Simulation summary

r2SCAN meta-GGA run on delafossite ScCuO2 [R-3m], under biaxial strain of +0.5% in the (11-20) plane (remark: without LO-TO splitting) finished: highest Γ-point phonon frequency = 691 cm⁻¹